First-principles data

Task: estimate the HSE06 result for CsEr₆CI₁₂ [R3̄] (remark: 4f moments left out).
Answer: maximum absolute local magnetic moment on C (atomic-sphere integration) 0.17 μB and maximum absolute local magnetic moment on Er (atomic-sphere integration) 0.14 μB

Task: estimate the HSE06 result for Hg2CrPaO6 [R-3].
Answer: maximum absolute local magnetic moment on Cr (atomic-sphere integration) 2.47 μB

Q: What does HSE06 give for RuAsO₄ [I4₁md]?
A: The maximum absolute local magnetic moment on Ru (atomic-sphere integration) is 0.60 μB.

Task: estimate the HSE06 result for Tl₅Ce₂F₁₂ [C2/m].
Answer: maximum absolute local magnetic moment on Ce (atomic-sphere integration) 0.48 μB